First-principles data

compound; symmetry; system; theory; remark; maximum spin magnetic moment on a single atom [μ_B]; measured
CdCl2-type CoCl2; R-3m, #166; -; PBE+rVV10L; -; 2.522; ordered moment 3.1 μB (rhombohedral, for Co, neutron diffraction)
VNbO2F3; P-1; -; PBE+U; -; 1.890; -
AgInFe4O8; F-43m; -; DFT (PBE); "not the ground state; doubtful"; 3.708; -
spinel Cr2ZnO4; -; (001) in-plane biaxial strain of -2.4%; optB86b-vdW+U; not the ground state; 2.924; -
ordered EuS0.5Te0.5; P4/mmm, #123; -; HSEsol; -; 6.917; -
CoOs3La5O16; P-1, #2; -; r2SCAN meta-GGA; -; 2.630; -
CdFeNb2O7; Ima2; -; PBE+U; -; 3.760; -
SnCu3CdSiO8; R3m, #160; -; vdW-DF2; -; 0.536; -